When interstitial F in 3C-SiC (F-43m) (charge +1, no free-carrier scattering, 1e20 defects/cm³) is calculated with PBEsol (partly with r²SCAN force constants) + T-matrix and Boltzmann transport (remark: the same calculation in r2SCAN missed its lab check on dopants that give free carriers; the defect's scattering is probably a little low; from a small supercell, whose images affect the defect strongly; rough, as an atom is too loosely held to be harmonic), the mean phonon scattering rate at 2 THz due solely to defect-induced IFC changes is 0.039 ns⁻¹, the mean phonon scattering rate at 3 THz due solely to defect-induced IFC changes is 0.27 ns⁻¹, the mean phonon scattering rate at 4 THz due solely to defect-induced IFC changes is 1.4 ns⁻¹, the mean phonon scattering rate at 6 THz due solely to defect-induced IFC changes is 60 ns⁻¹, the mean phonon scattering rate at 8 THz due solely to defect-induced IFC changes is 89 ns⁻¹ and the mean phonon scattering rate at 12 THz due solely to defect-induced IFC changes is 45 ns⁻¹.